Simulation summary

Formula, Space group, Case, Functional, Average distance from Y to its 4 nearest neighbors [Å]
orthorhombic Ag2YInTe4, No. 17, superlattice period 2 + 2, DFT (LDA), 2.895